DFT results

## NiRhCu2 [P4mm]
DFT-r2SCAN results
remark: metallic, and in good metals electrons carry most of the heat
bulk/shear modulus ratio: 2.62
longitudinal wave velocity: 5.40 km s⁻¹
sound velocity v_T (shear mode): 2.72 km s⁻¹
average elastic wave velocity v_m: 3.05 km s⁻¹
θ_Debye: 397 K
theoretical minimum κ_L: 1.2 W/m-K

## triclinic C₁₁H₉CuN₂O₆P [No. 2]
r2SCAN+rVV10 results
bulk/shear modulus ratio: 2.88
longitudinal wave velocity: 3.58 km s⁻¹
sound velocity v_T (shear mode): 1.74 km s⁻¹
average elastic wave velocity v_m: 1.96 km s⁻¹
θ_Debye: 274 K
theoretical minimum κ_L: 0.87 W/m-K

## hexagonal ZrCo₃B₂ [No. 191]
DFT-r2SCAN results
remark: metallic, and in good metals electrons carry most of the heat
bulk/shear modulus ratio: 1.81
longitudinal wave velocity: 7.60 km s⁻¹
sound velocity v_T (shear mode): 4.28 km s⁻¹
average elastic wave velocity v_m: 4.77 km s⁻¹
θ_Debye: 655 K
theoretical minimum κ_L: 1.9 W/m-K

## MnNiRuAl [F-43m]
DFT-r2SCAN results
remark: metallic, and in good metals electrons carry most of the heat
bulk/shear modulus ratio: 1.83
longitudinal wave velocity: 6.48 km s⁻¹
sound velocity v_T (shear mode): 3.64 km s⁻¹
average elastic wave velocity v_m: 4.05 km s⁻¹
θ_Debye: 517 K
theoretical minimum κ_L: 1.4 W/m-K